Q: What does r²SCAN give for Na₂HPO₄·H₂O in P-1?
A: The elastic stiffness constant C44 is 18.1 GPa, the elastic stiffness constant C55 is 21.5 GPa, the elastic stiffness constant C66 is 25.0 GPa, the elastic stiffness constant C14 is -3.1 GPa, the elastic stiffness constant C15 is 1.0 GPa and the elastic stiffness constant C16 is -6.4 GPa.